Simulation summary

1. amorphous 67.5TiO2·21.2Nb2O5·11.3Ta2O5: r2SCAN with HSE06's shift (remark: a learned potential made the glass) computed Tauc gap 4.104 eV, refractive index at 633 nm 2.296
2. amorphous 54.4B2O3·21.1La2O3·12.3SiO2·12.3TiO2: r2SCAN with HSE06's shift (remark: a learned potential made the glass) computed Tauc gap 4.584 eV, refractive index at 633 nm 1.742
3. amorphous Si82B18 oxynitride with 31% N: r2SCAN with HSE06's shift (remark: a learned potential made the glass) computed Tauc gap 5.991 eV, refractive index at 633 nm 1.628
4. amorphous 55SiO2·36CaO·9MgO: r2SCAN with HSE06's shift (remark: a learned potential made the glass) computed Tauc gap 6.266 eV, refractive index at 633 nm 1.615
5. amorphous 80SiO2·20CaO: r2SCAN with HSE06's shift (remark: a learned potential made the glass) computed Tauc gap 6.842 eV, refractive index at 633 nm 1.528
6. amorphous Hf62Sc24Al14 oxide: r2SCAN with HSE06's shift (remark: a learned potential made the glass) computed Tauc gap 5.510 eV, refractive index at 633 nm 2.049
7. a-Si0.57Ba0.18B0.15Al0.1O1.453N0.161: r2SCAN with HSE06's shift (remark: a learned potential made the glass) computed Tauc gap 5.843 eV, refractive index at 633 nm 1.602
8. amorphous Si57Mg43 oxynitride with 40% N: r2SCAN with HSE06's shift (remark: a learned potential made the glass) computed Tauc gap 4.938 eV, refractive index at 633 nm 1.746